Computed values

Formula	Space group	System	Method	Result	lab value
Ti₃N₄ (trititanium tetranitride)	I4/mmm, tetragonal	-	DFT (r2SCAN)	net moment 0.0 μB per atom	-
CaNi₂PtO₆	C2, monoclinic	-	DFT (r2SCAN)	density 6.01 g/cm³; cohesive energy 4.83 eV/atom	-
MoBe4C3	P63/mmc	-	DFT (r2SCAN)	net moment 0.0 μB per atom	-
NaCa₂P	R-3m, rhombohedral	-	hybrid DFT (HSE06)	volume 36 Å³ per atom	-
Hf₂CO₂	R-3m, rhombohedral	-	r2SCAN+rVV10	density 10.09 g/cm³; energy above competing phases 240 meV/atom; cohesive energy 7.88 eV/atom	-
Ag₂Ba₉S₈	R-3m, rhombohedral	-	DFT-PBE	volume 33 Å³ per atom	-
hexagonal strontium manganese trioxide	P6₃/mmc, hexagonal	-	r2SCAN+U+rVV10 fit to orders	magnon bandwidth by the fit to orders 46 meV; Curie-Weiss temperature by the fit to orders -320 K; magnon speed by the fit to orders 13.8 km/s	-
ZrFeCo	Imma, orthorhombic	-	DFT (r2SCAN)	density 7.89 g/cm³; energy above competing phases 47 meV/atom; cohesive energy 5.24 eV/atom; states at Fermi level 0.73 per eV per atom	-
La₂Rh₃B₂	Cmcm, orthorhombic	ISPIN = 1	DFT (r2SCAN)	energy of formation -0.6 eV per atom	-
double perovskite Ba₂CdWO₆	-	-	r2SCANh	energy of formation -2.6 eV per atom	-
K4Mn3O4(OH)2	C2	-	DFT (r2SCAN)	density 2.98 g/cm³; energy above competing phases 91 meV/atom; cohesive energy 3.88 eV/atom	-
NaCu₂GeO₄	I-42m, tetragonal	-	DFT (r2SCAN)	shear modulus 43 GPa; Young's modulus 114 GPa	-
RhIn₂	P4/mmm, tetragonal	-	DFT (r2SCAN)	calculated band gap 0.0 eV	-
Cs2PoO3	P-3	-	hybrid DFT (HSE06)	calculated least direct gap 4.65 eV	-
Cs₂CaTiSe₄	Fddd, orthorhombic	-	DFT-PBE	volume 41 Å³ per atom	-
ordered In₀.₅Ga₀.₅I	Pmma, orthorhombic	-	DFT (r2SCAN)	net moment 0.0 μB per atom	-
Na2ThF6	P-3	-	DFT (r2SCAN)	net moment 0.0 μB per atom	-
LiOsO₂F₂	I4₁md, tetragonal	-	r2SCANh	calculated least direct gap 1.37 eV; density 7.09 g/cm³	-
Be2GaAsTe2	P3m1	-	r2SCAN+rVV10	net moment 0.0 μB per atom	-
ZnZr(BO₃)₂	R-3, rhombohedral	-	DFT (r2SCAN)	density 4.59 g/cm³; energy above competing phases 48 meV/atom; cohesive energy 6.38 eV/atom	-
SrMnF4	Cmc21	-	DFT-PBE	largest atomic moment 4.09 μB; magnetisation 0.00 T; lead of parallel spins over the best other order -43 meV per magnetic atom	-
nichromite (nickel(II) chromite)	-	-	DFT (r2SCAN)	density 5.25 g/cm³; energy above competing phases 29 meV/atom; cohesive energy 5.33 eV/atom	density = 5.27 g/cm³ (spinel)
Fe₂AlGe	Fm-3m, cubic	-	DFT (r2SCAN)	volume 12 Å³ per atom	-
K₂MnTiCl₆	Pmc2₁, orthorhombic	-	r2SCAN+U+rVV10	density 2.58 g/cm³; energy above competing phases 9 meV/atom	-
MnAg₁₁O₂	C2/m, monoclinic	-	DFT (r2SCAN)	volume 16 Å³ per atom	-
K₂WTcO₆	Fm-3m, cubic	-	r2SCAN+U	net moment 0.0 μB per atom	-
rock-salt CsF	Fm-3m	-	DFT-PBE	net moment 0.0 μB per atom	-
Mn₅Co₃Si₂	I4₁md, tetragonal	-	r2SCAN+rVV10	largest atomic moment 3.36 μB; magnetisation 0.00 T; size of the spin polarisation at Fermi level 0.0 %	-
K₃AlF₆ (tripotassium hexafluoroaluminate)	Fm-3m, cubic	-	hybrid DFT (HSE06)	calculated band gap 8.8 eV	-
K3Mg2F7	I4/mmm	-	DD-r2SCANH	calculated band gap 13.0 eV	-
LaH(CN₂)	P2₁/m, monoclinic	-	r2SCAN+rVV10	density 4.62 g/cm³; energy above competing phases -16 meV/atom; cohesive energy 5.69 eV/atom	-
YBeB₄	Cmmm, orthorhombic	-	DFT (r2SCAN)	density 4.13 g/cm³; energy above competing phases 78 meV/atom; cohesive energy 5.92 eV/atom; states at Fermi level 0.11 per eV per atom	-